{"formula": "HgAlGaSe2Te2", "sg": "C2, no. 5", "xc": "GAM", "remark": "doubtful: it includes the strain energy of another functional's geometry", "excess enthalpy over a mechanical mixture of C2 HgGa2Se2Te2 and C2 HgAl2Se2Te2 [meV per atom]": -0.753}